Calculated properties

HSE06 run on AgBaCuS4V in #5 (remark: doubtful: the cell and its end members may not have kept one structure) finished: energy of mixing from BaAg2VS4 and BaCu2VS4 in the I222 structure = 1.291 meV/atom